* wurtzite GaN in P63mc, Ge on N's site, net spin 1 μB at charge 0 and 0 μB at charge -1: r²SCAN (remark: such barriers missed their lab check, and real ones can be far lower) Eb,n (classical, CC diagram, q = 0 before capture) 0.13 eV, electron capture barrier from Marcus theory (initial charge state 0) 0.15 eV, Eb (Marcus), hole capture, q = -1 0.42 eV
* dissociative electron ionisation of an isolated HfCl4(NH3) molecule into HfCl4⁺, neutral NH3 and 2 outgoing electrons: CCSD(T)//ωB97X-D3(BJ) (remark: not checked against measurements) minimum energy thermochemically required for the reaction at 0 K 12.48 eV